chalcopyrite ZnSiAs2, -3.6% isotropic strain within the (110) plane by PBEsol+D3(BJ) => computed band gap 0.7 eV; vs experiment: unstrained ZnSiAs2 (chalcopyrite, I-42d): band gap 1.7 eV (298 K)
K4Li2AlGaP4 (space group I222), -0.75% biaxial strain in the (001) plane by PBEsol => mean electron effective mass 0.70 m_e
Be2Cd3SSe4 (space group I-4m2), biaxially strained by +3% in the (001) plane, cell otherwise fixed by GW (G0W0@PBEsol) => computed band gap 1.7 eV
NiPdIn2 (space group Pmm2) by r²SCAN => longest distance from Ni to its first shell of neighbours 3.214 Å
CuAu2In2 (space group P-3m1) by HSE06 => density of states within about 0.2 eV of the Fermi level 0.205 states/eV per atom
Sr3PbSn2O9 (space group P-3m1) by HSE06 => formation energy -2.1 eV/atom
Ba2PtCuAl4 (space group Amm2) by HSEsol => density of states within about 0.2 eV of the Fermi level 0.402 states/eV per atom
CuBiTe2 (space group I-42d) by SevenNet-0 (machine-learned potential) (remark: without LO-TO splitting) => highest zone-center phonon frequency 161 cm-1
B3AlNP3 (space group Amm2) by PBEsol => formation energy -0.5 eV/atom
PbZn6S7 (space group R3m) by r²SCAN => formation energy -0.9 eV/atom
ordered Cd0.2Hg0.8S (space group I-4) by PET-OMAD-S (machine-learned potential) => volume 25 Å³/atom
TaP (space group I41md), +1.6% uniaxial strain along [110] by PBEsol => energy relative to the unstrained cell 5.154 meV/atom, uniaxial stress, positive in tension 6.457 GPa
Au4B (space group R-3m) by SevenNet-0 (machine-learned potential) => formation energy 0.2 eV/atom
Bi2RuTiO6 (space group R-3m), at 4.5 GPa by HSEsol => computed smallest direct gap 0.644 eV
ordered Mg0.5Hg0.5Te (space group Pmn2_1), uniaxial strain ∥ [010]: -1.5% by PBEsol (remark: doubtful) => hole mass (harmonic mean over directions) 0.389 m_e
Hg2Zn3Se4Te (space group Imm2) by MACE-MPA-0 (machine-learned potential) => volume 28 Å³/atom